r2SCAN run on ruthenium nickel silicide (RuNiSi2) [Pmn2_1], (100) surface plane, 4.5 Å film finished: electron work function = 4.68 eV
PBEsol run on Mo-Pt-Ni compound MoPtNi [Imm2], (100) surface plane, 6.7 Å film finished: electron work function = 4.82 eV
r2SCAN run on hafnium vanadium selenide (HfVSe4) [P2_1/c], (001) surface plane, 11.9 Å film finished: electron work function = 5.38 eV
PBE run on beta-Sn [I41/amd], (100) surface, 11.9 Å film finished: electron work function = 4.05 eV [expt.: work function 4.4 eV ((100) face)]
PBEsol+SOC run on zinc, film, in (0001) orientation,, about 7 Å thick finished: electron work function = 4.52 eV
optB88-vdW run on Zr-Nb-Zn compound ZrNbZn2 [Amm2], (010) surface plane, 9.5 Å film finished: electron work function = 3.20 eV
r2SCAN run on NbMo2CN2 [P3m1], (11-20) surface plane, 8.8 Å film finished: electron work function = 4.34 eV
r2SCAN+SOC run on MnP-type rhodium germanide, (001) surface plane, 16.1 Å film finished: electron work function = 4.66 eV
LDA run on ordered Ta0.5Nb0.5N [Imm2], (010) surface plane, 8.6 Å film finished: electron work function = 5.01 eV
PBE run on MnSe, (001) film, about 10 Å thick finished: electron work function = 3.99 eV
PBE run on vanadium nickel silicide (VNiSi) [F-43m], (110) surface plane, 9.6 Å film finished: electron work function = 4.43 eV
LDA run on InFe3O4Cl4, nanosheet (remark: not the ground state) finished: electron work function = 6.77 eV
optB88-vdW run on B2 TiZn [Pm-3m], (110) surface, 8.8 Å film finished: electron work function = 4.66 eV
revPBE run on ordered W0.5Mo0.5Si2 [C2/m], (100) surface plane, 15.6 Å film finished: electron work function = 4.36 eV
PBE run on copper zinc sulfide (CuZnS4) [P2_1/c], (001) surface plane, 11.9 Å film finished: electron work function = 5.17 eV
LDA run on GeBiSbSe4 [R3m], nanosheet, 1 layer (remark: doubtful) finished: electron work function = 5.80 eV
PBEsol run on Fe2O3 [R-3c], (0001) surface, 6.6 Å film finished: electron work function = 4.09 eV [expt.: Fe2O3 (α, R-3c): work function 4.5 eV (single crystal, (0001) face, ion-bombarded surface)]
PBE run on TiTaNbMo3 [Cmm2], (010) surface, 6.8 Å film finished: electron work function = 4.31 eV
PBEsol run on hafnium molybdenum nitride (HfMoN2) [P-6m2], (11-20) surface plane, 5.4 Å film finished: electron work function = 3.47 eV
PBEsol run on tantalum mononitride, film, in (10-10) orientation,, about 8 Å thick, with Hf for the outermost Ta finished: electron work function = 3.87 eV
r2SCAN run on orthorhombic silver difluoride, nanosheet, 1 layer finished: electron work function = 7.26 eV
LDA run on Ni2Ge [Pnma], (001) surface, 3.6 Å film finished: electron work function = 4.58 eV
PBEsol run on titanium vanadium germanide (TiVGe4) [F222], (110) surface plane, 4.2 Å film finished: electron work function = 4.54 eV
r2SCAN run on AuGa2, (111) film, about 7 Å thick, with In for the outermost Ga finished: electron work function = 3.96 eV
HSE06 run on WSiGe [P3_212], (0001) surface plane, 4.5 Å film (remark: doubtful) finished: electron work function = 4.61 eV
PBE run on Au-Ag-Sn compound AuAgSn2 [P-3m1], (10-10) surface plane, 14.9 Å film finished: electron work function = 4.20 eV
r2SCAN+rVV10 run on ruthenium metal [Fm-3m], (111) surface plane, 19.6 Å film finished: electron work function = 5.05 eV [expt.: Ru (hexagonal close packed, P63/mmc): work function 4.71 eV]
PBEsol run on epsilon-dititanium nitride [P4_2/mnm], (100) surface plane, 5.0 Å film finished: electron work function = 2.57 eV
r2SCAN run on Zr2Zn, (100) film, about 8 Å thick, with Au for the outermost Zn finished: electron work function = 3.57 eV
PBE run on strontium copper oxide (SrCu2O3) [Pmmn], (100) surface plane, 6.0 Å film finished: electron work function = 4.03 eV
PBE run on FeSi-type osmium monosilicide [P2_13], (001) surface plane, 4.7 Å film finished: electron work function = 4.97 eV
PBE run on B27 titanium monosilicide, (100) surface plane, 9.8 Å film finished: electron work function = 2.98 eV